polar orthorhombic (Pca21) Hf0.5Zr0.5O2 with Y on 6.25% of the cation sites and Cl on 3.12% of the anion sites, stress-free, one quasi-random Hf15Zr15Y2O62Cl2 cell | r2SCAN (remark: not checked against measurements) | average high-frequency dielectric constant ε∞ 4.86
monoclinic HfO₂, space group P21/c, doped with terbium (18.8% of cation sites) and containing 4.69% compensating oxygen vacancies, no applied stress, one SQS realization with cell contents Hf₂₆Tb₆O₆₁ | r2SCAN (remark: not checked against measurements) | average high-frequency dielectric constant ε∞ 4.39
tetragonal (P42/nmc) ZrO2 with Ba on 3.12% of the cation sites and Mo on 3.12% of the cation sites, stress-free, one quasi-random Zr30BaMoO64 cell | PBEsol (remark: not checked against measurements) | average high-frequency dielectric constant ε∞ 5.59
HfO₂:C in the monoclinic P21/c phase, C on 3.12% of the anion sublattice, compensating V_O on 3.12% of sites, fully relaxed Hf₃₂C₂O₆₀ supercell | HSE06 (remark: not checked against measurements) | average high-frequency dielectric constant ε∞ 4.43